Q: What does LAK on r2SCAN geometries give for the 24 In atoms in a-InGaZnO4 (cooling rate 270 K/ps) (no defects, quench #8) (remark: such values missed their lab check, which had only other elements; a learned potential made the glass)?
A: The mean abs(C_Q) of In-115 over all sites is 198 MHz, the mean absolute ¹¹⁵In C_Q of the 15 InO5 sites is 209 MHz and the mean absolute ¹¹⁵In C_Q of the 9 InO6 sites is 178 MHz.

Task: estimate the r2SCAN with semicore states result for the 42 In atoms in amorphous In-Ga-Zn oxide (In:Ga:Zn = 3:1:1) (defect-free, quenched sample 1) (remark: such values missed their lab check, which had only other elements; a learned potential made the glass).
Answer: mean abs(C_Q) of In-115 over all sites 202 MHz, mean absolute ¹¹⁵In C_Q of the 21 InO5 sites 199 MHz and mean absolute ¹¹⁵In C_Q of the 20 InO6 sites 198 MHz

Q: What does DFT (r2SCAN) give for the 28 In atoms in amorphous InGaZnO_x (In/Ga/Zn molar ratio 2/1/2) (no defects, quench #4) (remark: such values missed their lab check, which had only other elements; a learned potential made the glass)?
A: The mean abs(C_Q) of In-115 over all sites is 191 MHz, the mean absolute ¹¹⁵In C_Q of the 14 InO5 sites is 201 MHz and the mean absolute ¹¹⁵In C_Q of the 13 InO6 sites is 181 MHz.

Task: estimate the r2SCAN with semicore states result for glassy In2O3 (without defects) (remark: such values missed their lab check, which had only other elements; a learned potential made the glass).
Answer: ¹¹⁵In C_Q magnitude averaged over sites and over 4 quenched models 212 MHz, average magnitude of the ¹¹⁵In quadrupole coupling constant C_Q, lowest of 4 melt-quenched structures 204 MHz, mean ¹¹⁵In NQCC magnitude (C_Q, highest of 4 quenched configurations) 216 MHz and scatter (1σ) of the mean size of the quadrupole coupling C_Q of ¹¹⁵In (over 4 quenched samples) 5 MHz

Task: estimate the r2SCAN with semicore states result for amorphous In-Ga-Zn oxide (In:Ga:Zn = 1:1:2) (defect-free) (remark: such values missed their lab check, which had only other elements; a learned potential made the glass).
Answer: ¹¹⁵In C_Q magnitude averaged over sites and over 6 quenched models 228 MHz, average magnitude of the ¹¹⁵In quadrupole coupling constant C_Q, lowest of 6 melt-quenched structures 218 MHz, mean ¹¹⁵In NQCC magnitude (C_Q, highest of 6 quenched configurations) 244 MHz and scatter (1σ) of the mean size of the quadrupole coupling C_Q of ¹¹⁵In (over 6 quenched samples) 12 MHz

Q: What does HSE06 on r2SCAN geometries give for the 12 In atoms in amorphous InGaZnO_x (In/Ga/Zn molar ratio 1/1/4) (no defects, quench #4) (remark: such values missed their lab check, which had only other elements; a learned potential made the glass)?
A: The mean abs(C_Q) of In-115 over all sites is 214 MHz, the mean absolute ¹¹⁵In C_Q of the 5 InO5 sites is 237 MHz and the mean absolute ¹¹⁵In C_Q of the 7 InO6 sites is 197 MHz.

Task: estimate the LAK on r2SCAN geometries result for amorphous InGaZnO_x (In/Ga/Zn molar ratio 1/2/1) (without defects) (remark: such values missed their lab check, which had only other elements; a learned potential made the glass).
Answer: ¹¹⁵In C_Q magnitude averaged over sites and over 4 quenched models 205 MHz, average magnitude of the ¹¹⁵In quadrupole coupling constant C_Q, lowest of 4 melt-quenched structures 193 MHz, mean ¹¹⁵In NQCC magnitude (C_Q, highest of 4 quenched configurations) 218 MHz and scatter (1σ) of the mean size of the quadrupole coupling C_Q of ¹¹⁵In (over 4 quenched samples) 14 MHz

Q: What does HSE06 on r2SCAN geometries give for the 36 In atoms in amorphous In-Ga oxide (In:Ga = 1:1) (defect-free, quenched sample 1) (remark: such values missed their lab check, which had only other elements; a learned potential made the glass)?
A: The mean abs(C_Q) of In-115 over all sites is 225 MHz, the mean absolute ¹¹⁵In C_Q of the 13 InO5 sites is 246 MHz and the mean absolute ¹¹⁵In C_Q of the 20 InO6 sites is 210 MHz.

Q: What does LAK on r2SCAN geometries give for the 36 In atoms in amorphous InGaZnO_x (In/Ga/Zn molar ratio 2/1/1) (no defects, quench #4) (remark: such values missed their lab check, which had only other elements; a learned potential made the glass)?
A: The mean abs(C_Q) of In-115 over all sites is 207 MHz, the mean absolute ¹¹⁵In C_Q of the 16 InO5 sites is 239 MHz and the mean absolute ¹¹⁵In C_Q of the 20 InO6 sites is 181 MHz.

Task: estimate the DFT (r2SCAN) result for the 12 In atoms in a-InZnO (In:Zn = 1:5) (no defects, quench #2) (remark: such values missed their lab check, which had only other elements; a learned potential made the glass).
Answer: mean abs(C_Q) of In-115 over all sites 143 MHz, mean absolute ¹¹⁵In C_Q of the 8 InO5 sites 151 MHz and mean absolute ¹¹⁵In C_Q of the 4 InO6 sites 127 MHz

Q: What does r2SCAN with semicore states give for the 12 In atoms in amorphous In-Ga-Zn oxide (In:Ga:Zn = 1:3:2) (defect-free, quenched sample 4) (remark: such values missed their lab check, which had only other elements; a learned potential made the glass)?
A: The mean abs(C_Q) of In-115 over all sites is 216 MHz, the mean absolute ¹¹⁵In C_Q of the 7 InO5 sites is 214 MHz and the mean absolute ¹¹⁵In C_Q of the 5 InO6 sites is 218 MHz.

Task: estimate the r2SCAN with semicore states result for amorphous InGaZnO_x (In/Ga/Zn molar ratio 4/2/3) (without defects) (remark: such values missed their lab check, which had only other elements; a learned potential made the glass).
Answer: ¹¹⁵In C_Q magnitude averaged over sites and over 6 quenched models 216 MHz, average magnitude of the ¹¹⁵In quadrupole coupling constant C_Q, lowest of 6 melt-quenched structures 200 MHz, mean ¹¹⁵In NQCC magnitude (C_Q, highest of 6 quenched configurations) 226 MHz and scatter (1σ) of the mean size of the quadrupole coupling C_Q of ¹¹⁵In (over 6 quenched samples) 9 MHz

Q: What does LAK on r2SCAN geometries give for the 24 In atoms in amorphous InGaZnO_x (In/Ga/Zn molar ratio 2/1/3) (no defects, quench #1) (remark: such values missed their lab check, which had only other elements; a learned potential made the glass)?
A: The mean abs(C_Q) of In-115 over all sites is 195 MHz, the mean absolute ¹¹⁵In C_Q of the 5 InO5 sites is 218 MHz and the mean absolute ¹¹⁵In C_Q of the 18 InO6 sites is 189 MHz.

Task: estimate the LAK on r2SCAN geometries result for the 48 In atoms in amorphous InGaZnO_x (In/Ga/Zn molar ratio 4/1/1) (no defects, quench #3) (remark: such values missed their lab check, which had only other elements; a learned potential made the glass).
Answer: mean abs(C_Q) of In-115 over all sites 206 MHz, mean absolute ¹¹⁵In C_Q of the 17 InO5 sites 240 MHz and mean absolute ¹¹⁵In C_Q of the 29 InO6 sites 187 MHz

Task: estimate the LAK on r2SCAN geometries result for the 28 In atoms in amorphous InGaZnO_x (In/Ga/Zn molar ratio 2/2/1) (no defects, quench #6) (remark: such values missed their lab check, which had only other elements; a learned potential made the glass).
Answer: mean abs(C_Q) of In-115 over all sites 216 MHz, mean absolute ¹¹⁵In C_Q of the 18 InO5 sites 208 MHz and mean absolute ¹¹⁵In C_Q of the 9 InO6 sites 230 MHz

Task: estimate the r2SCAN with semicore states result for the 54 In atoms in a-InGaO (In:Ga = 3:1) (no defects, quench #2) (remark: such values missed their lab check, which had only other elements; a learned potential made the glass).
Answer: mean abs(C_Q) of In-115 over all sites 236 MHz, mean absolute ¹¹⁵In C_Q of the 20 InO5 sites 256 MHz and mean absolute ¹¹⁵In C_Q of the 31 InO6 sites 214 MHz

Task: estimate the r2SCAN with semicore states result for the 36 In atoms in amorphous InGaZnO_x (In/Ga/Zn molar ratio 3/2/1) (no defects, quench #1) (remark: such values missed their lab check, which had only other elements; a learned potential made the glass).
Answer: mean abs(C_Q) of In-115 over all sites 225 MHz, mean absolute ¹¹⁵In C_Q of the 17 InO5 sites 255 MHz and mean absolute ¹¹⁵In C_Q of the 19 InO6 sites 198 MHz

Q: What does DFT (r2SCAN) give for the 24 In atoms in a-InZnO (In:Zn = 1:2) (no defects, quench #2) (remark: such values missed their lab check, which had only other elements; a learned potential made the glass)?
A: The mean abs(C_Q) of In-115 over all sites is 177 MHz, the mean absolute ¹¹⁵In C_Q of the 10 InO5 sites is 176 MHz and the mean absolute ¹¹⁵In C_Q of the 12 InO6 sites is 173 MHz.

Task: estimate the r2SCAN with semicore states result for the 60 In atoms in amorphous InGaZnO_x (In/Ga/Zn molar ratio 10/1/1) (no defects, quench #2) (remark: such values missed their lab check, which had only other elements; a learned potential made the glass).
Answer: mean abs(C_Q) of In-115 over all sites 215 MHz, mean absolute ¹¹⁵In C_Q of the 29 InO5 sites 233 MHz and mean absolute ¹¹⁵In C_Q of the 28 InO6 sites 197 MHz

Task: estimate the HSE06 on r2SCAN geometries result for the 24 In atoms in amorphous InGaZnO_x (In/Ga/Zn molar ratio 2/3/1) (no defects, quench #2) (remark: such values missed their lab check, which had only other elements; a learned potential made the glass).
Answer: mean abs(C_Q) of In-115 over all sites 201 MHz, mean absolute ¹¹⁵In C_Q of the 9 InO5 sites 201 MHz and mean absolute ¹¹⁵In C_Q of the 14 InO6 sites 201 MHz

Task: estimate the LAK on r2SCAN geometries result for the 36 In atoms in a-InZnO (In:Zn = 1:1) (no defects, quench #1) (remark: such values missed their lab check, which had only other elements; a learned potential made the glass).
Answer: mean abs(C_Q) of In-115 over all sites 202 MHz, mean absolute ¹¹⁵In C_Q of the 16 InO5 sites 228 MHz and mean absolute ¹¹⁵In C_Q of the 18 InO6 sites 160 MHz

Q: What does r2SCAN with semicore states give for the 12 In atoms in amorphous InGaZnO_x (In/Ga/Zn molar ratio 1/4/1) (no defects, quench #2) (remark: such values missed their lab check, which had only other elements; a learned potential made the glass)?
A: The mean abs(C_Q) of In-115 over all sites is 227 MHz, the mean absolute ¹¹⁵In C_Q of the 7 InO5 sites is 253 MHz and the mean absolute ¹¹⁵In C_Q of the 4 InO6 sites is 182 MHz.

Q: What does DFT (r2SCAN) give for the 18 In atoms in amorphous In-Zn oxide (In:Zn = 1:3) (defect-free, quenched sample 1) (remark: such values missed their lab check, which had only other elements; a learned potential made the glass)?
A: The mean abs(C_Q) of In-115 over all sites is 200 MHz, the mean absolute ¹¹⁵In C_Q of the 8 InO5 sites is 214 MHz and the mean absolute ¹¹⁵In C_Q of the 9 InO6 sites is 193 MHz.